Simulation summary

Compound & Space group & Case & experiment & Functional & Remark & Result \\
\hline
tetragonal CoCu$_{2}$ & I4/mmm & - & - & r2SCAN & - & net magnetic moment 0.6 μB/atom \\
orthorhombic Ti$_{3}$VO$_{8}$ & Cmmm & - & - & r2SCAN & - & largest spin moment on one atom 0.765 μB \\
monoclinic yttrium tantalate & P2$_{1}$ & neutral interstitial Y, 24 atoms/cell & undoped YTaO4 (phase not stated): optical gap = 5.0 eV (luminescence excitation spectrum) & RPBE & - & calculated widest gap near the Fermi level 1.992 eV; calculated gap between filled and empty levels 0.301 eV \\
trigonal MoReS$_{3}$Te & P3m1 & Cl-on-S substitution (site 3 of 3), dopant: Cl, 8.33% & - & PBE+D3(BJ) & - & density of states within about 0.4 eV of the Fermi level 0.447 states/eV per atom \\
Zr2GeSi3N8 & Pm & - & - & PBE & - & formation energy -0.9 eV/atom \\
orthorhombic YIn$_{2}$N$_{3}$ & Immm & (010) face, d$_{slab}$ = 9.7 Å & - & vdW-DF-C09 & - & electron affinity 3.7 eV \\
hexagonal CuGa$_{2}$SiN$_{4}$ & P$\bar{6}$m2 & (11$\bar{2}$0) face, d$_{slab}$ = 8.0 Å & - & PBE & doubtful: it includes the strain energy of another functional's geometry & surface energy 1.4 J/m2 \\
TiPtSi2 & Pmc21 & - & - & PBE & - & density of states within about 0.2 eV of the Fermi level 0.599 states/eV per atom \\